Simulation summary

Calculations on the complex formed by scandium replacing hafnium and tungsten replacing hafnium (Sc_Hf–W_Hf) in m-HfO2 (charge 0, spin 1/2, about C1 symmetry, nucleus: Hf with 7 O at 2.04 to 2.23 Å, 3.42 Å from the atom with the most spin) with r2SCAN on HSE06 geometries (remark: hardly checked against measurements for such a metal; the isotropic part lacks core polarization) yield a ¹⁷⁷Hf Fermi contact hyperfine interaction of 25.2 MHz and a dipolar ¹⁷⁷Hf hyperfine coupling constant T (A∥ = a_iso + 2T) of 0.85 MHz.
With r2SCAN on HSE06 geometries, we obtain for the complex formed by aluminum replacing zirconium and aluminum replacing zirconium (Al_Zr–Al_Zr) in ordered Hf0.5Zr0.5O2 in Pc (polar orthorhombic phase, Hf and Zr in alternate (001) planes, charge -1, spin 1/2, about C1 symmetry, nucleus: Hf with 7 O at 2.03 to 2.32 Å, 2.21 Å from the atom with the most spin) (remark: this charge is never the stable one; the isotropic part lacks core polarization) a ¹⁷⁷Hf Fermi contact hyperfine interaction of -11.8 MHz and a dipolar ¹⁷⁷Hf hyperfine coupling constant T (A∥ = a_iso + 2T) of -0.37 MHz.